DFT results

According to PET-OMAD-S (machine-learned potential), GaAlAsBi (Pmm2) has a shear modulus (Hill average) of 25.38 GPa, a Young's modulus (Hill average) of 65.33 GPa, a Poisson's ratio (Hill average) of 0.287, a longitudinal speed of sound in a polycrystal of 3.815 km/s, a transverse speed of sound in a polycrystal of 2.084 km/s and an elastic Debye temperature of 230.5 K.
At the PBE level, monoclinic NbHfO4 (P21/c) shows a formation energy of -2.98 eV/atom.
According to PBEsol, orthorhombic Ge2InGa3S8 (C222) has a calculated band gap of 0.00 eV.
According to PBE, rhombohedral AlInPAs (R3m) has a volume of 24.8 Å³/atom.